{"compound": "gas-phase dissociative ionization e⁻ + InMeCl2 → InMeCl⁺ + Cl + 2 e⁻", "method": "B2GP-PLYP-D3(BJ)//ωB97X-D3(BJ)", "remark": "not checked against measurements", "thermochemical threshold at 0 K [eV]": 10.80}
{"compound": "reaction GeCl₂(OH)(g) + e⁻ → GeCl₂(g) + OH⁻(g)", "method": "B2GP-PLYP-D3(BJ)//ωB97X-D3(BJ)", "remark": "not checked against measurements", "thermochemical threshold at 0 K [eV]": 0.47}
{"compound": "gas-phase dissociative electron attachment e⁻ + SiI(OMe)3 → Si(OMe)3⁻ + I", "method": "B2GP-PLYP-D3(BJ)//ωB97X-D3(BJ)", "remark": "not checked against measurements", "thermochemical threshold at 0 K [eV]": 2.30}
{"compound": "the gas-phase ion-pair formation e⁻ + AlMe2(SiH3) → AlMe(SiH3)⁺ + CH3⁻ + e⁻", "method": "ωB97M-V//ωB97X-D3(BJ)", "remark": "not checked against measurements", "thermochemical threshold at 0 K [eV]": 9.54}
{"compound": "the gas-phase dissociative electron attachment e⁻ + ZrCl(NH2)3 → Zr(NH2)3 + Cl⁻", "method": "ωB97M-V//ωB97X-D3(BJ)", "remark": "not checked against measurements", "thermochemical threshold at 0 K [eV]": 1.67}
{"compound": "electron-induced breakup of a free V(SH) molecule into atomic vanadium, the SH⁺ cation and 2 outgoing electrons", "method": "B2GP-PLYP-D3(BJ)//ωB97X-D3(BJ)", "remark": "not checked against measurements; a ground state's spin is unsure", "thermochemical threshold at 0 K [eV]": 13.27}
{"compound": "the gas-phase dissociative ionization e⁻ + MoF5(NCO) → MoF4(NCO) + F⁺ + 2 e⁻", "method": "B2GP-PLYP-D3(BJ)//ωB97X-D3(BJ)", "remark": "not checked against measurements", "thermochemical threshold at 0 K [eV]": 21.06}
{"compound": "the gas-phase ion-pair formation e⁻ + ClNO2 → ClNO⁺ (as loosely held pieces) + O⁻ + e⁻", "method": "PBE0-D3(BJ)//ωB97X-D3(BJ)", "remark": "not checked against measurements", "thermochemical threshold at 0 K [eV]": 12.54}